First-principles data

compound, symmetry, system, theory, remark, isotropic component of the ⁹¹Zr hyperfine tensor [MHz]
monoclinic ZrO2, P21/c, "Si on Zr's site next to a vacancy of O, charge +1, spin 1/2, on the O site with 3 Zr at a mean 2.09 Å, about C1 symmetry, nucleus: Zr with 6 O at 2.04 to 2.35 Å, 3.82 Å from the atom with the most spin", r²SCAN on HSE06 geometries, "hardly checked against measurements for such a metal; this charge is never the stable one; much of the isotropic part may be the PAW potential's error; the isotropic part is numerically unsure by about 3 MHz; the orbital term is left out, and may be large; the isotropic part lacks core polarization; in a test radical the isotropic part was over 25% off the all-electron value", -117